Calculated properties

## ferroelectric orthorhombic hafnium dioxide
DFT (PBEsol) results
mh* (harmonic average over directions): 1.910 m0

## AlBAs2 (space group I212121, No. 24), uniaxial [001] strain of -3%
DFT (r2SCAN) results
mh* (harmonic average over directions): 0.243 m0
strain energy: 5.801 meV atom⁻¹
σ_uniaxial (tensile > 0): -3.325 GPa

## NiSnO3 (space group R3c)
mBJ results
remark: doubtful
mh* (harmonic average over directions): 7.321 m0

## ordered Ge0.5Sn0.5O (space group P4mm, No. 99)
rVV10 results
mh* (harmonic average over directions): 1.121 m0

## HfSiN2O (space group P21, No. 4), lattice parameters set to GeSiN2O values
DFT (PBE) results
mh* (harmonic average over directions): 1.510 m0

## wurtzite gallium(III) phosphide, (10-10)-plane biaxial strain: -0.8%
GLLB-SC results
mh* (harmonic average over directions): 0.290 m0
expt.: unstrained GaP (F-43m): hole mass 0.5 m_e (298 K)

## Ca2AuN (space group Fm-3m, No. 225), pressurized to 5 GPa
AM05 results
remark: doubtful: the gap is so narrow that the bands may be inverted
mh* (harmonic average over directions): 0.228 m0

## ordered CdS0.2Se0.8 (space group R3m, No. 160), (001)-plane biaxial strain: +3%, cell clamped out of plane
DFT (PBE) results
mh* (harmonic average over directions): 0.169 m0

## PbMgS2 (space group R3m, No. 160), pressurized to 1.5 GPa
DFT-LDA results
mh* (harmonic average over directions): 0.669 m0

## ZrHfO4 (space group P4/mmm)
DFT (r2SCAN) results
mh* (harmonic average over directions): 0.706 m0

## ordered MoS0.25Se1.75 (space group Pm, No. 6), (001)-plane biaxial strain: +1.5%, cell clamped out of plane
rev-vdW-DF2 results
mh* (harmonic average over directions): 0.907 m0
strain energy: 5.868 meV atom⁻¹
mean in-plane stress σ∥ (positive = tensile): 3.176 GPa

## ZnCd2WN4 (space group Pc), +1.5% biaxial strain in the (001) plane, other dimensions held
DFT (r2SCAN) results
mh* (harmonic average over directions): 1.285 m0
mean in-plane stress σ∥ (positive = tensile): 4.321 GPa

## magnesium metatitanate (MgTiO3) (space group C2/m, No. 12), (001)-plane biaxial strain: +3%, cell clamped out of plane
DFT (PBEsol) results
mh* (harmonic average over directions): 2.534 m0
strain energy: 19.49 meV atom⁻¹
mean in-plane stress σ∥ (positive = tensile): 9.457 GPa

## In2GaBAs4 (space group I-4)
mBJ results
mh* (harmonic average over directions): 0.180 m0

## Cu2InScO4 (space group P-3m1, No. 164)
DFT (PBE) results
remark: doubtful
mh* (harmonic average over directions): 2.527 m0

## RbNa3O2 (space group P-3m1), on the lattice of RbAg3O2
PBE+D3 results
remark: doubtful: the gap is so narrow that the bands may be inverted
mh* (harmonic average over directions): 0.777 m0

## BiNbO4 (space group Pnna), +4.5% shear strain between [100] and [010]
WC results
mh* (harmonic average over directions): 2.323 m0

## strontium aluminum niobate (Sr2AlNbO6) (space group P4/mmm, No. 123)
DFT (r2SCAN) results
remark: doubtful
mh* (harmonic average over directions): 1.274 m0

## MgCdZn4O6 (space group Cm, No. 8), uniaxial [010] strain of -0.8%
PBE+D3(BJ) results
mh* (harmonic average over directions): 0.470 m0

## Ba3SnTi2O9 (space group P4/mmm, No. 123), uniaxial [001] strain of -1.6%
DFT (PBE) results
remark: doubtful
mh* (harmonic average over directions): 1.179 m0

## Li2TaVS6 (space group R3)
DFT (PBEsol) results
mh* (harmonic average over directions): 0.588 m0

## LiAsSe2 (space group C2/m, No. 12)
DFT (r2SCAN) results
mh* (harmonic average over directions): 0.353 m0
relative energy vs. the Cc polymorph: 18.36 meV atom⁻¹

## M'-type lutetium tantalate, +1.5% axial strain along [010] at fixed cross-section
DFT (r2SCAN) results
mh* (harmonic average over directions): 1.855 m0
strain energy: 0.838 meV atom⁻¹
σ_uniaxial (tensile > 0): 1.853 GPa

## diamond (carbon)
LDA (VWN) results
mh* (harmonic average over directions): 0.348 m0
expt.: hole mass 1.1 m_e (diamond, single crystal, 1e+16 carriers per cm³, 300 K, type IIb, p-type, optical)